Calculated properties

NpMnF6 [I4/m] / r2SCAN+U / net magnetization 1.00 μB per atom
Pt2ZnAl [I4/mmm] / r2SCAN / net magnetization 0.00 μB per atom